Simulation summary

PtPdGe2 in Pmn2_1, no. 31 by DFT-LDA => energy of formation -0.53 eV per atom
PdAuBi8 in C222, no. 21 by SCAN (remark: doubtful: it includes the strain energy of another functional's geometry) => energy of formation 0.03 eV per atom
Pb2BiTaO6 in Amm2, no. 38 by MACE-MPA-0 (machine-learned potential) => energy of formation -1.86 eV per atom
TiZrGe in Cmcm, no. 63 by DFT (PBEsol) => energy of formation -0.69 eV per atom